MgCdSn₂O₆ in R3, rhombohedral, biaxial ε∥ = -0.75%, (101̄0) plane by SevenNet-0 (machine-learned potential) -> volume per atom 12 Å^3/atom